Computed values

compound, case, theory, transition-state interatomic distance of the Si–O bond made in the reaction [angstrom], transition-state interatomic distance of the H–O bond made in the reaction [angstrom], d(H–H) at the TS (bond formed) [angstrom], "transition-state interatomic distance of the O–H bond broken in the reaction, smaller of two values [angstrom]", "R(O-H) in the transition-state geometry, longer of the two bonds broken [angstrom]", d(Si–H) at the TS (bond cleaved) [angstrom]
α-cristobalite SiO2(101) with 4.9 single Si-OH groups per nm², "reaction O-SiH3* + H2O → O-SiH2(OH)* + H2 (co-reactant's ligand exchange; following O-H* + SiH3(NiPr2) → O-SiH3* + HNiPr2; the grafted Si is bonded to one O of the surface), 1.63 nm² slab cell", r2SCAN+rVV10, 1.77, 1.34, 1.04, 1.08, 1.18, 1.76